Calculations on Cd5Se3Te2 (space group R3m) (uniaxial strain ε = +0.75% along [0001]) with GGA-PBEsol yield an average volume per atom of 31 Å³/atom.
With GGA-PBEsol, we obtain for In4GaAs4N (space group Imm2) (remark: doubtful: the cell and its end members may not have kept one structure) a formation energy referenced to the Imm2 phases of GaIn4N5 and GaIn4As5 of 130.4 meV/atom.
Calculations on BeAg2SnS4 (space group I-42m) with GGA-PBEsol yield a calculated lowest direct bandgap of 0.271 eV.
Calculations on Al2NiPtIr2 (space group P4mm) with HSE yield a density of electronic states g(E) within roughly 0.4 eV on either side of the Fermi level of 0.426 states/eV per atom.
With PBEsol+DMFT, we obtain for CMo2 (space group P-3m1) (+0.75% (10-10) biaxial strain) a highest long-lived on-site d-electron moment in the paramagnetic (PM) phase of 0.061 μ_B, a largest equal-time local magnetic moment of any d shell of 1.749 μ_B and a quasiparticle mass renormalisation of 1.104.
With r²SCAN+D3(BJ), we obtain for Hf2GeS4Se2 (space group Cm) (uniaxial strain ε = -0.5% along [010]) a lattice parameter a of 6.400 Å, a unit cell dimension b of 10.77 Å, a lattice parameter c of 6.072 Å, a ρ of 5.682 g/cm^3, a mean nearest-neighbor separation of 2.406 Å and a smallest first-neighbour distance of sulfur of 2.271 Å.
With SevenNet-l3i5 (machine-learned potential), we obtain for AlBiO2S (space group P4mm) a bulk modulus K of 101 GPa.
With r²SCAN, we obtain for AlSc3N4 (space group Cmmm) (-0.5% (001) biaxial strain) a maximum first-shell bond length around scandium of 2.259 Å and a strain along the (001) plane normal of 0.234 %.
Calculations on AgInSe2 (space group P2/m) (in the unit cell of YAgSe2) with DFT-LDA yield a calculated band-gap energy of 0.0 eV. When unstrained AgInSe2 (chalcopyrite, I-42d) is measured, the band gap is 1.24 eV (300 K).
Calculations on AlSiP (space group R3m) with PBEsol0 yield a calculated lowest direct bandgap of 3.320 eV.
Calculations on TaZrCo4Si4 (space group Cmmm) (-0.8% (001) biaxial strain) with HSE yield a density of electronic states g(E) within roughly 0.2 eV on either side of the Fermi level of 0.287 states/eV per atom, an E(ε) − E(0) of 2.536 meV/atom and a ⟨σ∥⟩ (tension positive) of -4.091 GPa.
With HSE, we obtain for RhRuBa2Ge2 (space group P-4m2) (uniaxial strain ε = -1% along [100]) a lowest optical phonon frequency at Γ (imaginary shown as negative) of 63.52 1/cm.
With PET-OMAD-S+D3(BJ) (machine-learned potential), we obtain for H4NBr phase III (uniaxial strain ε = +0.75% along [100]) (remark: without LO-TO splitting) an ω_max(Γ) of 3108 1/cm. Measurements on unstrained H4NBr (phase II, disordered cubic (CsCl type), P-43m) find a highest zone-centre phonon of 3135 cm⁻¹ (single crystal, 300 K, F2 N-H stretch (nu3), highest Raman-active fundamental, Raman scattering).
With HSE06+D3(BJ), we obtain for ZnAsI (space group Cmcm) a calculated lowest direct bandgap of 0.563 eV and a directionally averaged hole effective mass (harmonic mean) of 0.320 m0.
With GGA-PBEsol, we obtain for Ti3GeO8 (space group Pmmm) (remark: without LO-TO splitting) an ω_max(Γ) of 806 1/cm.
Calculations on Ge2SnN4 (space group R3m) with PET-MAD-S 1.6 (machine-learned potential) (remark: without LO-TO splitting) yield an ω_max(Γ) of 877 1/cm.